Calculated properties

transition-state theory on optB88-vdW//r²SCAN+rVV10 (no better than guessing on published processes) run on bare tungsten(110) versus amorphous SiO₂, OH coverage 4.1 nm⁻², initial uptake of HfCl4 after the inhibitor pyrrole (100 Pa; a full layer wherever it stays), precursor partial pressure 10 Pa (remark: r2SCAN+rVV10 missed its lab check on sticking probabilities; first steps on ideal surfaces, not a film's selectivity; one patch of a glass that a learned potential made; the slab has a lower form; this approach missed its lab check on selectivity; uptake on SiO2 is rough; uptake on W(110) may be too low) finished: log10 of the uptake rate ratio of W(110) to SiO₂ at 150 °C = -14.1, log10 of the uptake rate ratio of W(110) to SiO₂ at 250 °C = -12.5, log10 of the uptake rate ratio of W(110) to SiO₂ at 350 °C = -11.2